Calculated properties

compound, space group, case, theory, remark, result
monoclinic hafnia, -, "N_O-N_O complex, on O bonded to 3 Hf at 2.08 Å on average and O bonded to 3 Hf at 2.08 Å on average, magnetization 0 μB per cell at charge 0 and 1 μB per cell at charge -1, not the lowest-energy form at charge -1", HISS, "it has rearranged away from the named sites; one charge is never the lowest (negative U); such barriers missed their lab check, and real ones can be far lower", "classical electron-capture energy barrier from the crossing of the configuration-coordinate curves, initial charge 0 0.02 eV; activation barrier for capture of an electron at charge 0, Marcus model 0.03 eV"
"SiO2(101) (α-cristobalite, single SiOH: 4.9 nm⁻²)", -, "Sn atom (in C5H15N2O3Sn; bonded to O and 2 N, and to O of the surface) of the adsorbed product of the step O-SnMe(NMe2)2* + O3 → O-Sn(NMe2)2(OOOMe)* (earlier: SnMe(NMe2)3 binds at O-H and loses NMe2 as HNMe2), areal coverage of 0.61 per square nanometer", HSE06 ΔSCF on r²SCAN+rVV10 geometries, "its lab check passed, but had no case like this; its calibration, in a metal, may not carry over; the product may have lower forms", "Sn 3d5/2 binding energy (referenced to the vacuum level of the adsorbate-free surface, calibrated to one measured line) 493.20 eV"
rearranged form of amorphous Si3N4 with F and NH, -, "one impact of a neutral 25 eV Br atom, incident along the normal, on a line that passes 1.77 Å from H 0.7 Å above the top and 1.30 Å from N at the top, slab at 0 K, depths below the host's highest atom, negative above it", r²SCAN molecular dynamics, "one trajectory, not a mean; a learned potential made the glass", distance from the projectile to the nearest atom at 1.2 fs 3.19 Å; distance from the projectile to the nearest atom at 9.2 fs 2.68 Å; distance from the projectile to the nearest atom at 17.3 fs 2.32 Å; distance from the projectile to the nearest atom at 25.4 fs 1.97 Å; distance from the projectile to the nearest atom at 35.1 fs 1.91 Å; distance from the projectile to the nearest atom at 46 fs 1.78 Å
ZB gallium(III) arsenide, -, "Mn_Ga center, charge -1, spin 5/2, about Td symmetry, nucleus: As with 4 Ga at 2.45 to 2.46 Å, 10.13 Å from the atom with the most spin, mean of 12 alike", r²SCAN on HSE06 geometries, -, ⁷⁵As NQCC -3.27 MHz; Voronoi spin population of the atom 0.002 electrons
water-induced Si–O bond scission in aqueous Si(OSiH3)F2-OSiH3 (a molecular model of SiO2), -, "1 additional explicit water molecule(s), neat water, associative pathway", r²SCAN-D4/SMD//B3LYP-D4, this method missed its lab check, "overall free-energy barrier ΔG‡ (25 °C, largest climb from the reactants or any earlier minimum) 60.3 kJ mol⁻¹; common logarithm of the transition-state theory (TST) rate per bond per second in pure water at 25 °C 2.2"
"Ge(100)-(2×1), with one H on each dimer atom", -, "etch step (*Ge)2(*GeH)GeCl + HCl(g) → (*Ge)(*GeH)GeCl2 + *GeH (HCl breaking the Ge-Ge back bond), 1.28 nm² cell", rev-vdW-DF2//r²SCAN+rVV10, not checked against measurements, adsorption energy ΔE_ads of the unreacted species (more negative = more strongly bound) -0.31 eV; reaction energy from separated reactants to product 0.13 eV
orthorhombic Hf0.5Zr0.5O2(100) film on an amorphous SiO2 substrate, -, "O atom (bonded to 1 Si at 1.64 Å, 1 Zr at 2.18 Å and 1 Hf at 2.27 Å; 2.9 Å from the defect's centre; 0.1 Å into the orthorhombic Hf0.5Zr0.5O2 from the interface) at an O vacancy with added Cl (charge -1; 0.1 Å into the amorphous SiO2 from the interface) in a stack", HSE, one small model of the interface; the alloy is an ordered stand-in; includes a wider rearrangement of the stack; atoms move off their sites, "q_O (IAO, ground state) -0.88 e"
amorphous In2O3 (a-In2O3), -, "O atom (bonded to 3 In at 2.08 to 2.17 Å), quenched sample no. 7, free of defects", r²SCAN with semicore states, such values missed their lab check; a learned potential made the glass, ¹⁷O C_Q 5.48 MHz
wurtzite Al0.75Sc0.25N in which Hf replaces 4.17% of the cations and C replaces 4.17% of the anions, -, "stress-free, single Al34Sc12Hf2C2N46 special quasirandom structure, collective polarization reversal through the hexagonal-BN-like intermediate", GGA-PBEsol, the same calculation in r2SCAN+rVV10 missed its lab check; real films switch at far lower fields, "E_c,int from the path's maximum slope, forward direction 10.6 MV/cm; intrinsic coercive field from the maximum slope of the switching path, backward 11.4 MV/cm"
Pd_3 on bare Si(100)-p(2×2) with tilted (buckled) dimers, -, "most stable cluster geometry obtained, surface reaction not included", r²SCAN+rVV10, this method missed its lab check; an atom lies within the surface; includes the cost of raising sunken adatoms to the surface; the intact adatom is only metastable; rests on an intact structure that is metastable against reacting with the surface; the flat form isn't level, E_b = [n E_adatom/slab − E_cluster/slab − (n − 1) E_slab]/n 0.10 eV; energy to remove one atom from the cluster as an isolated adatom 0.29 eV
gas-phase reaction Mo(N(CH3)2)4 + Si(NH2)4 → Mo(NHSi(NH2)3)(N(CH3)2)3 + HN(CH3)2, -, second reactant: a molecular model of an amino group; surface modeled: silicon nitride, ωB97X-D3(BJ), "another of the model's groups binds in the highest saddle, which may lie too low", S(TS) − S(separated reactants) at 298 K and 1 bar on the singlet spin surface -210.0 J/(mol K); ZPE correction to the singlet barrier height measured from the isolated reactants 1.5 kJ mol⁻¹
"Li-Ta co-doped h-BN-like AlN (12.5% Li, 12.5% Ta of cation sites), constrained to be planar", -, "fully relaxed, single Al36Li6Ta6N48 SQS", HSE06 on r²SCAN+rVV10 geometries, not checked against measurements, energy relative to the wurtzite phase 41.2 meV per formula unit
In4/Ir(111), -, "most stable cluster geometry obtained, surface reaction not included", r²SCAN+rVV10, "this method missed its lab check; a larger cell may hold a lower, longer shape", E_b = [n E_adatom/slab − E_cluster/slab − (n − 1) E_slab]/n 0.08 eV; energy to remove one atom from the cluster as an isolated adatom 0.12 eV; E_b/n relative to isolated gas-phase atoms (positive = bound) 3.75 eV; binding energy relative to separate adsorbed clusters of 2 and 2 atoms (positive if bound) 0.21 eV
transition state of the gas-phase reaction Hf(CH3O)(MeCp)2(CH3) + cyclo[NHSiH2NHSiH2] → Hf(NHSiH2NHSiH2(cyclo[C(CH3)CHCHCHCH]))(CH3O)(MeCp)(CH3), -, singlet path; second reactant: a molecular model of a silazane ring of two Si; surface modeled: silicon nitride, ωB97X-D3(BJ), "another of the model's groups binds in the highest saddle, which may lie too low", breaking Hf–C bond length 2.93 Å; MBO(Hf–C) for the breaking bond 0.30; breaking Si–N bond length 1.90 Å; MBO(Si–N) for the breaking bond 0.74; d(Hf–N) of the forming bond 2.23 Å; Hf–N Mayer bond order (forming bond) 0.53
antipolar orthorhombic (Pbca) ZrO2 with S on 1.56% of the anion sites, -, "no external stress, supercell composition Zr32O63S", GGA-PBEsol, not checked against measurements, total energy relative to the ferroelectric orthorhombic phase (Pca21) -13.4 meV per formula unit
"the aqueous conversion of [Ce(C2H6O2)(H2O)6]³⁺ (distorted square antiprismatic, doublet, ligand bound by 2 alcohol OH, protonated at coordinated alcohol O ×2) to [Ce(C2H6O2)(H2O)8]³⁺ (tricapped trigonal prismatic, doublet, ligand bound by 1 alcohol OH, protonated at alcohol O and coordinated alcohol O)", -, "balanced by liquid water; ligand, in any protonation state: ethylene glycol", r²SCAN-D4/SMD//B3LYP-D4 with no outer waters, "not checked against measurements; Ce's f orbital was held fixed, which can move it by several kJ/mol", Gibbs energy change under standard-state conditions at 25 °C -3.1 kJ mol⁻¹
the reactant complex of the gas-phase abstraction Ta(CH3)3Cl2 + Br → Ta(CH2)(CH3)2Cl2 + HBr, -, doublet, r²SCAN-D4//ωB97X-D3(BJ), not checked against measurements, relative enthalpy at 298 K (vs. separated reactants) -14.6 kJ mol⁻¹
ordered Hf0.5Zr0.5O2, Pc, "Al_Zr-W_Hf complex, polar orthorhombic phase, Hf and Zr in alternate (001) planes, charge -3, spin 1, about C1 symmetry, nucleus: Zr with 7 O at 2.04 to 2.29 Å, 3.44 Å from the atom with the most spin", r²SCAN on HSE06 geometries, hardly checked against measurements for such a metal; the isotropic part is numerically unsure by about 3 MHz; the isotropic part lacks core polarization; in a test radical the isotropic part was over 25% off the all-electron value, ⁹¹Zr Fermi contact term A_iso -6.07 MHz
rocksalt magnesia, -, "B_Mg center, net magnetization 0 μB (q = +1), 1 μB (q = 0)", HISS, this method missed its lab check, (+/0) donor level above the valence band 6.38 eV; donor ionization energy (+/0) 1.43 eV
second intermediate in the aqueous cleavage of the Si-O bond of Si(OSiH3)2(OH)-OH (a cluster model of SiO2) by HF with H3PO4, -, "3 further explicit waters, etchant at 1 mol/L, its parts already together, associative path; at this point: adduct", B3LYP-D4/C-PCM, -, Si(central)–O(leaving) bond length 1.759 Å; new Si–F bond length 1.699 Å; new bond–leaving group bond angle 86 °
amorphous InGaZnO4 surface with 6.9 OH groups per nm², -, "band of the O-H stretch of hydrogen-bonded OH bonded to In and Zn (one mode per cell) at the reacting site after the step O-H* + O-AlMe2* → (O)2AlMe* + CH4 (earlier: AlMe3 monomer binds at O-H and loses Me as CH4), lateral cell size 1.2 nm²", r²SCAN+rVV10, "one small patch, and a learned potential made the glass; the product may have lower forms", average length of the stretching bonds 0.970 Å; H-bond length d(H···O) 2.11 Å
the reaction Ru(Me-amd)2(CO)2* → Ru(Me-amd)(CO)2* + Me-amd* on Ru(0001) precovered with 5.0 O per nm², -, "1.59 nm² cell, Me-amd: N,N'-dimethylacetamidinate", harmonic transition-state theory on RPBE//rev-vdW-DF2, "may be too fast, as any rise to the separated fragments isn't counted", "log10 of the reactive uptake coefficient at 300 °C, excluding site blocking by the layer -18.6"
amorphous gallium-zinc oxide (2:1 Ga:Zn), -, "Ga atom (bonded to 4 O; 3.68 Å from the defect) at interstitial H (charge +1; as a hydroxyl; nearest metals Ga at 2.3 Å, Ga at 2.6 Å, Ga at 2.7 Å, Ga at 3.1 Å and Ga at 3.3 Å)", r²SCAN, "not checked against measurements; a learned potential made the glass; includes a lasting rearrangement of the glass; without the cell's charged background, about 0.2 eV higher per unit of positive charge; with the core hole its sign may differ", initial-state chemical shift of the Ga 1s binding energy from its mean in the defect-free film -0.15 eV; defect-induced initial-state shift in the Ga 1s binding energy of the same atom 0.08 eV
amorphous gallium-zinc oxide (1:1 Ga:Zn), -, "Zn atom (bonded to 4 O; 3.99 Å from the defect) at interstitial H (charge -1; as H on metal; nearest metals Zn at 1.6 Å, Ga at 2.1 Å, Ga at 2.4 Å, Zn at 3.0 Å and Zn at 3.1 Å)", r²SCAN, such values missed their lab check; a learned potential made the glass; usually not the lowest form at this charge, C_Q(⁶⁷Zn) -22.2 MHz; η_Q 0.25